Computed values

Within WC, trigonal Li2CaAs2 (P-3m1) is found to have a density of states within about 0.2 eV of the Fermi energy of 0.591 states/eV per atom. YZr2Rh (P4mm) was studied in r2SCAN, where its cell volume per atom equals 22.3 A^3/atom. Within r2SCAN, CsRb3Te2 (P-4m2) is found to have a calculated E_gap of 2.16 eV. Within HSE06, orthorhombic NbTiGe2Si2 (F222) is found to have a calculated E_gap of 0.00 eV. orthorhombic PbBeS2 (Pmc21) was studied in HSE06, where its cell volume per atom equals 23.7 A^3/atom. orthorhombic SiSO (I212121) was studied in PBEsol, where its Debye temperature ΘD from the average sound velocity equals 414.3 K. monoclinic BiZn3I3 (Pm) was studied in PBEsol (remark: doubtful: the gap is so narrow that the bands may be inverted), where its hole effective mass (harmonic mean over directions) equals 0.080 m_0. Within G0W0+BSE, trigonal BiZnCsF6 (P312) is found to have an Eb (lowest direct exciton) of 1.801 eV, an energy of the first bright exciton of 6.310 eV and a BSE refractive index at 589 nm of 1.529. InAlS2 (I4/mcm) was studied in PET-OMAD-S (machine-learned potential), where its cell volume per atom equals 22.1 A^3/atom. Within rVV10, trigonal S (P3221) (+1.5% uniaxial strain along [0001], other dimensions held) (remark: doubtful: it relaxed to a cell whose proportions differ from the given one's by over 8%) is found to have a strain energy of 2.005 meV/atom and a uniaxial stress (+ tensile, − compressive) of 1.855 GPa. Within PBEsol, tetragonal InPtRhTi (I-4m2) (remark: doubtful) is found to have a free-carrier plasma energy in the ab plane of 1.730 eV and a basal-plane resistivity scaling figure of merit (ρ0λ) of 51.31 10⁻¹⁶ Ω m². cubic Co4RhZr (F-43m) was studied in PBEsol, where its minimum optical phonon frequency ω_min at the Γ point (imaginary modes negative) equals 136.3 cm^-1. trigonal CuMgNaF6 (P312) was studied in LDA, where its maximum site-projected spin moment equals 1.063 Bohr magnetons. Al3As2Sb (P3m1) was studied in r2SCAN, where its bulk modulus equals 68 GPa. Within PBEsol, hexagonal AlZn2Y3Mg3 (P-62m) (remark: without LO-TO splitting) is found to have a highest-frequency Γ mode without LO–TO splitting of 312 cm^-1. Within SCAN+rVV10, tetragonal Pb2Mg4BaSi (P4/mmm) is found to have a density of states within about 0.2 eV of the Fermi energy of 0.336 states/eV per atom. AgHg2InSe3S (Cm) was studied in MS0 (remark: doubtful: it includes the strain energy of another functional's geometry), where its ΔEf equals -0.31 eV/atom. Within r2SCAN, cubic ZrCa6O8 (Fm-3m) is found to have a cell volume per atom of 14.5 A^3/atom. tetragonal Ti2AgAs3 (P-4m2) was studied in HSE06, where its density of states within about 0.2 eV of the Fermi energy equals 0.331 states/eV per atom. Within optPBE-vdW, monoclinic SnGeSi6 (Pm) is found to have a highest Γ-point phonon frequency of the simulation cell of 483.8 cm^-1 and an E_mix (ref. SnSi3 and GeSi3, both P2/m) of 3.065 meV/atom. tetragonal Ti2LaBaO6 (P4/mmm) was studied in MACE-MPA-0 (machine-learned potential), where its minimum optical phonon frequency ω_min at the Γ point (imaginary modes negative) equals 41.19 cm^-1. trigonal Mo3TaN4 (P-3m1) was studied in MACE-MPA-0 (machine-learned potential), where its cell volume per atom equals 10.2 A^3/atom. orthorhombic Ag2TiSc (Pmma) (on the lattice of ScTiPt2) was studied in r2SCAN, where its density of states within about 0.2 eV of the Fermi energy equals 0.808 states/eV per atom. Fr2PdH6 (Fm-3m) was studied in PBEsol, where its bulk modulus equals 13 GPa. Within PBEsol, monoclinic NaK3Te4O10 (Pm) (remark: doubtful) is found to have a hole effective mass (harmonic mean over directions) of 2.620 m_0. Within PBEsol, tetragonal Ti2Hf2CN3 (P4mm) is found to have a C33 of 513.3 GPa, a C44 of 150.5 GPa, a Poisson's ratio (Hill) of 0.223, a polycrystalline longitudinal elastic wave velocity vl of 7.135 km s⁻¹, a transverse elastic wave velocity in the polycrystal of 4.258 km s⁻¹ and a Debye temperature ΘD from the average sound velocity of 637.8 K. Within r2SCAN+D4, zinc-blende BeS (F-43m) is found to have an average high-frequency dielectric constant of 4.965, a n_avg (long-wavelength limit, mean over directions) of 2.228 and an optical anisotropy Δn (ne − no) of 0.000. rhombohedral Al3PtLa2 (R-3m) (at 2 GPa) was studied in HSE06, where its calculated E_gap equals 0.00 eV. orthorhombic Cd4Se2STe (Cmmm) was studied in LDA, where its ΔEf equals -0.42 eV/atom. Within PBEsol, FrLaS2 (P63/mmc) is found to have a static dielectric constant ε0 of 13.3. cubic Nb3Ti (Fm-3m) was studied in revTPSS, where its density of states within about 0.2 eV of the Fermi energy equals 1.841 states/eV per atom and its average electron speed at the Fermi level equals 4.024 10⁵ m/s. tetragonal SrBa3 (P4/mmm) was studied in PBEsol, where its cell volume per atom equals 56.5 A^3/atom.